Simulation summary

crystal; space group; theory; ratio of POP to total scattering rate for holes in the pristine crystal at room temperature [%]; thermoelectric power factor (PF) anisotropy ratio, best/worst axis, with hole doping optimized for the best axis (AMSET, T = 300 K); doping-optimised p-type AMSET power factor along the most favourable axis at room temperature [μW/(cm K²)]; p-type conductivity at p = 10¹⁹ cm⁻³ and 300 K (AMSET) [S/cm]; μp from AMSET at room temperature and 10¹⁹ holes/cm³ [cm² V⁻¹ s⁻¹]
silver magnesium aluminum telluride (AgMg2AlTe4); No. 121; AMSET without the carriers' screening of phonons (r2SCAN's bands fitted to HSE06's, with spin-orbit coupling); 94; 1.2; 7.1; 39; 24